Computed values

HSE06 run on Sr8RuIr3 in Pm-3m, no. 221, -1% [111] uniaxial strain finished: N(E) within ~0.4 eV of EF = 0.602 states/eV per atom, strain energy = 0.133 meV atom⁻¹, uniaxial tensile stress (negative in compression) = -0.161 GPa
r2SCAN run on Sc3HfZr2Ni6 in C2/m, no. 12, biaxial ε∥ = -1%, (001) plane finished: N(E) within ~0.4 eV of EF = 0.783 states/eV per atom, strain energy = 1.596 meV atom⁻¹, average in-plane normal stress (+ tensile, − compressive) = -1.580 GPa
r2SCAN+SOC run on SrCaPt2Ga in C2, no. 5 finished: N(E) within ~0.4 eV of EF = 0.394 states/eV per atom, energy of mixing ΔE_mix (reference states: Ca2Pt2Ga and Sr2Pt2Ga, both in space group Immm) = 10.40 meV atom⁻¹
r2SCAN run on CaCo2Si2 in I4/mmm, no. 139 finished: N(E) within ~0.4 eV of EF = 0.426 states/eV per atom, ω_max(Γ) of the simulation cell = 402.7 cm-1
LDA run on Ga2Al3O8 in C2/m, no. 12 finished: N(E) within ~0.4 eV of EF = 0.386 states/eV per atom
r2SCAN run on FeRuAl4 in Cmmm, no. 65 finished: N(E) within ~0.4 eV of EF = 0.242 states/eV per atom, shear modulus (VRH average) = 130.4 GPa, Young's modulus (Voigt–Reuss–Hill average) = 313.0 GPa, ω_max(Γ) of the simulation cell = 466.8 cm-1, energy of mixing ΔE_mix (reference states: RuAl2 and FeAl2, both in space group I4/mmm) = 17.01 meV atom⁻¹, Poisson's ratio (Voigt–Reuss–Hill average) = 0.200
LDA run on Co2RuSi2 in Fmmm finished: N(E) within ~0.4 eV of EF = 1.112 states/eV per atom
HSE06 run on Nb6PdRh in Pm-3, no. 200 finished: N(E) within ~0.4 eV of EF = 0.621 states/eV per atom
PBEsol run on Y6NiPdAg4 in C2/m, no. 12 finished: N(E) within ~0.4 eV of EF = 0.724 states/eV per atom, shear modulus (VRH average) = 31.88 GPa, Young's modulus (Voigt–Reuss–Hill average) = 84.71 GPa, ω_max(Γ) of the simulation cell = 173.5 cm-1, energy of mixing ΔE_mix (reference states: Y3PdAg2 and Y3NiAg2, both in space group P-3m1) = -1.003 meV atom⁻¹, Poisson's ratio (Voigt–Reuss–Hill average) = 0.329
HISS run on In2Ge2Ga2Te3Se3 in Amm2 finished: N(E) within ~0.4 eV of EF = 0.243 states/eV per atom
HISS run on MoP in P-6m2, no. 187 finished: N(E) within ~0.4 eV of EF = 0.293 states/eV per atom
HSE12s run on Y3InO in Pm-3m, no. 221 finished: N(E) within ~0.4 eV of EF = 0.584 states/eV per atom
r2SCAN run on Sr2Co6Al3Ga in P-6m2, no. 187 finished: N(E) within ~0.4 eV of EF = 0.530 states/eV per atom, near-EF spin polarization = -38.87 %, ω_max(Γ) of the simulation cell = 373.4 cm-1, highest spin moment of any atom = 1.474 μB, energy of mixing ΔE_mix (reference states: SrCo3Ga2 and SrCo3Al2, both in space group P6/mmm) = 1.517 meV atom⁻¹
r2SCAN run on GaAl2NAs2 in Imm2 finished: N(E) within ~0.4 eV of EF = 0.025 states/eV per atom
rev-vdW-DF2 run on Mo2WRu3Ni6 in C2/m, no. 12, -3.6% (001) biaxial strain, out-of-plane dimension fixed finished: N(E) within ~0.4 eV of EF = 0.810 states/eV per atom
PBEsol+D3(BJ) run on AgPS in Pnma, no. 62, biaxial ε∥ = +2.4%, (001) plane finished: N(E) within ~0.4 eV of EF = 0.087 states/eV per atom